Calculated properties

- RhSiTe (Pbca), (001) slab: RPBE (remark: on (001), next to Rh) Ea(H2(g) dissociative adsorption, RPBE) 0.24 eV, RPBE transition-state energy for H2 dissociation 0.24 eV, RPBE energy of H2 fragments coadsorbed on neighboring sites 0.21 eV
- Rh2SnAs (P21/c), (010) surface: RPBE (remark: on (010), next to Rh) Ea(H2(g) dissociative adsorption, RPBE) 0.20 eV, RPBE transition-state energy for H2 dissociation 0.20 eV, RPBE energy of H2 fragments coadsorbed on neighboring sites 0.09 eV
- Hf8Cu5Pb2 (Cmmm), (010) slab: RPBE (remark: on (010), next to Pb) Ea(H2(g) dissociative adsorption, RPBE) 2.02 eV, RPBE transition-state energy for H2 dissociation 2.02 eV, RPBE energy of H2 fragments coadsorbed on neighboring sites 1.75 eV
- TaNb4S4 (I4/m), (110) surface: RPBE (remark: on (110), next to Nb) Ea(H2(g) dissociative adsorption, RPBE) 0.28 eV, activation barrier Ea for H2(ads) dissociation calculated with the RPBE functional 0.41 eV, RPBE transition-state energy for H2 dissociation 0.28 eV, RPBE energy of H2 fragments coadsorbed on neighboring sites 0.14 eV
- Ni2Pt3Au2 (I4/mmm), (001) slab: RPBE (remark: on (001), next to Au) Ea(H2(g) dissociative adsorption, RPBE) 0.95 eV, RPBE transition-state energy for H2 dissociation 0.95 eV, RPBE energy of H2 fragments coadsorbed on neighboring sites 0.42 eV
- Cr4AlB4 (Immm), (001) slab: RPBE (remark: on the Cr side of (001), with the saddle 0.18 eV below the gas) Ea(H2(g) dissociative adsorption, RPBE) 0.00 eV
- Ta8W7Au6 (Fmmm), (001) slab: RPBE (remark: on (001), nearest to Au) Ea(H2(g) dissociative adsorption, RPBE) 0.83 eV
- CrB-type ScSi (Cmcm), (010) surface: RPBE (remark: on (010), next to Sc and Si) Ea(H2(g) dissociative adsorption, RPBE) 0.68 eV, RPBE transition-state energy for H2 dissociation 0.68 eV
- chalcopyrite copper indium sulfide (I-42d), (110) slab: RPBE (remark: on (110), next to In and S) Ea(H2(g) dissociative adsorption, RPBE) 0.94 eV, RPBE transition-state energy for H2 dissociation 0.94 eV, RPBE energy of H2 fragments coadsorbed on neighboring sites 0.04 eV
- Pd2IrSbTe2 (Pnma), (001) surface: RPBE (remark: on the first side of (001), nearest to Ir) Ea(H2(g) dissociative adsorption, RPBE) 0.29 eV, RPBE transition-state energy for H2 dissociation 0.29 eV
- Co2NiGe3 (Pnma), (011) slab: RPBE (remark: on (011), nearest to Co) Ea(H2(g) dissociative adsorption, RPBE) 0.18 eV
- AlZr3Ge2Te3 (Pmmn), (001) slab: RPBE (remark: on (001), nearest to Te and Zr) Ea(H2(g) dissociative adsorption, RPBE) 1.95 eV, RPBE transition-state energy for H2 dissociation 1.95 eV, RPBE energy of H2 fragments coadsorbed on neighboring sites 1.53 eV